{"formula": "orthorhombic NaAgSc2TeSe3", "sg": "Pmmm", "xc": "PET-MAD-S 1.6 (machine-learned potential)", "remark": "doubtful: the cell and its end members may not have kept one structure", "energy relative to the composition-weighted average of NaAgSc2Te4 and NaAgSc2Se4 in their P4/mmm forms [meV/atom]": 24.63}